CCSD(T)//ωB97X-D3(BJ) gives the reaction HfOBr(g) + e⁻ → HfO⁺(g) + Br(g) + 2e⁻ (remark: not checked against measurements) a thermochemical threshold energy at 0 K of 11.31 eV.
r2SCAN-D4//ωB97X-D3(BJ) predicts that the gas-phase ion-pair formation e⁻ + Si(OMe)(OEt) → Si(OEt)⁺ + OCH3⁻ + e⁻ (remark: not checked against measurements) has a thermochemical threshold energy at 0 K of 9.36 eV.
PBE0-D3(BJ)//ωB97X-D3(BJ) gives the gas-phase dissociative electron attachment e⁻ + CH2=C=O → CH2C⁻ + O (parent molecule: ketene) (remark: not checked against measurements) a thermochemical threshold energy at 0 K of 6.84 eV.
r2SCAN-D4//ωB97X-D3(BJ) gives the gas-phase dissociative electron attachment e⁻ + TiCl(NMe2) → Ti(NMe2) + Cl⁻ (remark: not checked against measurements; a ground state's spin is unsure) a thermochemical threshold energy at 0 K of 1.61 eV.
PBE0-D3(BJ)//ωB97X-D3(BJ) predicts that the electron-induced dipolar dissociation of gaseous ScCl2 into Cl⁻ and ScCl⁺ (remark: not checked against measurements) has a thermochemical threshold energy at 0 K of 7.87 eV.
ωB97M-V//ωB97X-D3(BJ) predicts that the gas-phase dissociative ionization e⁻ + MoO(OMe) → MoO + OCH3⁺ (rearranged) + 2 e⁻ (remark: not checked against measurements) has a thermochemical threshold energy at 0 K of 11.63 eV.
ωB97M-V//ωB97X-D3(BJ) gives the gas-phase dissociative electron attachment e⁻ + IrCp(CO)(py) → Ir(CO)(py)⁻ + Cp (py: pyridine) (remark: not checked against measurements; a ground state's spin is unsure; spin-contaminated) a thermochemical threshold energy at 0 K of 2.28 eV.
B2GP-PLYP-D3(BJ)//ωB97X-D3(BJ) predicts that the gas-phase dissociative ionization e⁻ + IrF2Cl2 → IrFCl2 + F⁺ + 2 e⁻ (remark: not checked against measurements) has a thermochemical threshold energy at 0 K of 20.68 eV.
ωB97M-V//ωB97X-D3(BJ) gives the gas-phase ion-pair formation e⁻ + SnMe3(OH) → SnMe2(OH)⁺ + CH3⁻ + e⁻ (remark: not checked against measurements) a thermochemical threshold energy at 0 K of 9.50 eV.
B2GP-PLYP-D3(BJ)//ωB97X-D3(BJ) gives the dissociative (e,2e) reaction of gas-phase GaH(PH3) leading to neutral Ga(PH3) and the H⁺ ion (remark: not checked against measurements) a thermochemical threshold energy at 0 K of 16.29 eV.
ωB97M-V//ωB97X-D3(BJ) predicts that the gas-phase dissociative electron attachment e⁻ + YCl2(OiPr) → YCl2 + OiPr⁻ (remark: not checked against measurements) has a thermochemical threshold energy at 0 K of 3.42 eV.
B2GP-PLYP-D3(BJ)//ωB97X-D3(BJ) predicts that the gas-phase dissociative electron attachment e⁻ + RhH(PF3) → RhH + PF3⁻ (remark: not checked against measurements) has a thermochemical threshold energy at 0 K of 2.69 eV.
PBE0-D3(BJ)//ωB97X-D3(BJ) predicts that the gas-phase dissociative ionization e⁻ + AuMe(PMe3) → Au(PMe3)⁺ + CH3 + 2 e⁻ (remark: not checked against measurements) has a thermochemical threshold energy at 0 K of 8.76 eV.
ωB97M-V//ωB97X-D3(BJ) predicts that Cl⁻ production by DEA to gas-phase HfF2Cl with HfF2 as the neutral fragment (remark: not checked against measurements; the spin-orbit correction may lower a closed shell slightly too much) has a thermochemical threshold energy at 0 K of 1.41 eV.
PBE0-D3(BJ)//ωB97X-D3(BJ) predicts that the dissociative (e,2e) reaction of gas-phase ZnHI leading to neutral ZnH and the I⁺ ion (remark: not checked against measurements) has a thermochemical threshold energy at 0 K of 13.76 eV.
r2SCAN-D4//ωB97X-D3(BJ) predicts that the gas-phase dissociative ionization e⁻ + TiCl3(NHtBu) → TiCl2(NHtBu)⁺ (rearranged) + Cl + 2 e⁻ (remark: not checked against measurements) has a thermochemical threshold energy at 0 K of 11.49 eV.
CCSD(T)//ωB97X-D3(BJ) predicts that the gas-phase dissociative ionization e⁻ + SiH2Me → SiH2⁺ + CH3 + 2 e⁻ (remark: not checked against measurements) has a thermochemical threshold energy at 0 K of 11.83 eV.
B2GP-PLYP-D3(BJ)//ωB97X-D3(BJ) gives the gas-phase dissociative ionization e⁻ + AlMe2(CH2SiMe3) → AlMe(CH2SiMe3)⁺ (rearranged) + CH3 + 2 e⁻ (remark: not checked against measurements) a thermochemical threshold energy at 0 K of 9.13 eV.
ωB97M-V//ωB97X-D3(BJ) gives the gas-phase dissociative electron attachment e⁻ + [ZnCl2]2 → ZnCl2⁻ + ZnCl2 (remark: not checked against measurements) a thermochemical threshold energy at 0 K of -0.21 eV.
ωB97M-V//ωB97X-D3(BJ) predicts that the dissociative (e,2e) reaction of gas-phase LaFCl2 leading to neutral LaCl2 and the F⁺ ion (remark: not checked against measurements) has a thermochemical threshold energy at 0 K of 24.31 eV.
ωB97M-V//ωB97X-D3(BJ) predicts that the gas-phase ion-pair formation e⁻ + Mo(NtBu)Br → Mo(NtBu)⁺ + Br⁻ + e⁻ (remark: not checked against measurements) has a thermochemical threshold energy at 0 K of 7.07 eV.
r2SCAN-D4//ωB97X-D3(BJ) gives the gas-phase dissociative electron attachment e⁻ + HfCl4(SMe2) → HfCl4⁻ + Me2S (remark: not checked against measurements) a thermochemical threshold energy at 0 K of -0.36 eV.
B2GP-PLYP-D3(BJ)//ωB97X-D3(BJ) gives the gas-phase ion-pair formation e⁻ + GeH(NMe2)2 → GeH(NMe2)⁺ + NMe2⁻ + e⁻ (remark: not checked against measurements) a thermochemical threshold energy at 0 K of 9.07 eV.
ωB97M-V//ωB97X-D3(BJ) predicts that the gas-phase dissociative ionization e⁻ + GaCl(PH3) → Ga(PH3) + Cl⁺ + 2 e⁻ (remark: not checked against measurements) has a thermochemical threshold energy at 0 K of 17.72 eV.
r2SCAN-D4//ωB97X-D3(BJ) gives the ion-pair process e⁻ + W(CO)3 → [W(CO)2]⁻ + [CO]⁺ + e⁻ (gas phase) (remark: not checked against measurements) a thermochemical threshold energy at 0 K of 15.24 eV.
r2SCAN-D4//ωB97X-D3(BJ) gives the gas-phase ion-pair formation e⁻ + SnEtCl → SnEt⁺ + Cl⁻ + e⁻ (remark: not checked against measurements) a thermochemical threshold energy at 0 K of 7.24 eV.
B2GP-PLYP-D3(BJ)//ωB97X-D3(BJ) gives the gas-phase dissociative ionization e⁻ + InF3(NCMe) → InF2(NCMe)⁺ + F + 2 e⁻ (NCMe: acetonitrile) (remark: not checked against measurements) a thermochemical threshold energy at 0 K of 11.91 eV.
ωB97M-V//ωB97X-D3(BJ) gives Cl⁻ production by DEA to gas-phase TaCl4(NH2) with TaCl3(NH2) as the neutral fragment (remark: not checked against measurements) a thermochemical threshold energy at 0 K of 0.25 eV.
ωB97M-V//ωB97X-D3(BJ) predicts that the gas-phase electron-impact dissociative ionization MoCl5(OH) + e⁻ → OH⁺ + MoCl5 + 2e⁻ (remark: not checked against measurements) has a thermochemical threshold energy at 0 K of 14.67 eV.
B2GP-PLYP-D3(BJ)//ωB97X-D3(BJ) gives the reaction CFBr3(g) + e⁻ → CFBr2⁺(g) + Br(g) + 2e⁻ (remark: this method's mean absolute error is over its lab check's limit) a thermochemical threshold energy at 0 K of 10.42 eV.
PBE0-D3(BJ)//ωB97X-D3(BJ) gives the gas-phase dissociative electron attachment e⁻ + Ta(NEt)F3 → Ta(NEt)F2 + F⁻ (remark: not checked against measurements) a thermochemical threshold energy at 0 K of 3.14 eV.
B2GP-PLYP-D3(BJ)//ωB97X-D3(BJ) predicts that the gas-phase dissociative ionization e⁻ + SnF4(CO) → SnF4⁺ + CO + 2 e⁻ (remark: not checked against measurements) has a thermochemical threshold energy at 0 K of 14.50 eV.